* BaPbHf2O6 in No. 123: HSE06@PBE calculated VBM–CBM gap 4.68 eV